| Crystal | Symmetry | Case | Theory | Remark | Theoretical band gap [eV] | lab value |
|---|---|---|---|---|---|---|
| magnesium lead sulfide MgPb<sub>3</sub>S<sub>4</sub> | C2/m | - | DFT-PBEsol | - | 0.6 | - |
| lanthanum yttrium scandium oxide LaYSc<sub>2</sub>O<sub>6</sub> | Pmn2<sub>1</sub> | - | EV93 | - | 4.3 | - |
| potassium sodium oxide K<sub>5</sub>Na<sub>3</sub>O<sub>4</sub> | Imm2 | - | DFT-HSE06 | - | 2.1 | - |
| (010)-oriented intermetallic SrAg<sub>2</sub>GaSn surface | Imm2 | film thickness 6.7 Å | DFT-r2SCAN | - | 0.0 | - |
| intermetallic Zr<sub>2</sub>InAl | Pmmm | - | HSE03 | - | 0.0 | - |
| CsCl-type RhIn | - | - | BEEF-vdW | - | 0.0 | - |
| CrRu2Be | Fm-3m | - | DFT-r2SCAN | - | 0.0 | - |
| intermetallic CoNiAgAl<sub>3</sub> | I4/mmm | - | mBEEF | - | 0.0 | - |
| Mo<sub>2</sub>VSe<sub>5</sub>Te | Cm | - | DFT-r2SCAN | - | 0.0 | - |
| (100)-oriented intermetallic Mg<sub>4</sub>PdAl surface | I422 | film thickness 10.1 Å | DFT-HSE06 | - | 0.0 | - |
| (001)-oriented GeSi<sub>4</sub> surface | I4<sub>1</sub>/amd | hydrogen-terminated film, 13.7 Å thick | DFT-r2SCAN | - | 1.1 | Si0.8Ge0.2 (alloy, amorphous): optical gap 1.62 eV (film, hydrogenated (a-Si1-xGex:H), glow discharge) |
| NbMoS3Se | Pm | - | HSE03 | - | 0.0 | - |
| ZrSiO4 | Pmn21 | - | DFT-HSE06 | - | 4.6 | ZrSiO4 (phase not stated): band gap 6.5 eV (approximate) |
| BaIrGeO6 | P312 | - | DFT-r2SCAN | not the ground state | 0.0 | - |
| Ra2LaOsO6 | Fm-3m | (110) surface, 6.1 Å film | DFT-r2SCAN | not the ground state | 0.5 | - |
| lanthanum scandium nickel sulfide LaScNiS<sub>3</sub> | P2<sub>1</sub>/m | (010)-oriented surface, film thickness 7.5 Å | DFT-HSE06 | - | 1.0 | - |
| intermetallic SrScPd<sub>2</sub>Al | I-4m2 | - | DFT-HSE06 | - | 0.0 | - |
| LiMgCdScTe4 | C2 | - | r2SCANh | - | 2.8 | - |
| Nb<sub>4</sub>SiBi<sub>2</sub> | I4/mcm | - | DFT-HSE06 | - | 0.0 | - |
| MgS2C2O6F6 | R-3 | sheet, 1 layer | rVV10 | - | 6.5 | - |
| W2IrPt | P4/mmm | (110) surface, 9.6 Å film | HSE12s | - | 0.0 | - |
| (11-20)-oriented BeCd<sub>3</sub>S<sub>2</sub>Te<sub>2</sub> surface | R3m | film thickness 8.4 Å | HSE12 | - | 2.7 | - |
| AgLiCdSiS<sub>4</sub> | I-4 | - | GW (G0W0@r2SCAN) | - | 3.0 | - |
| lithium zinc silicide Li<sub>2</sub>ZnSi | P6<sub>3</sub>/mmc | (0001)-oriented surface, film thickness 8.1 Å | DFT-r2SCAN | - | 0.0 | - |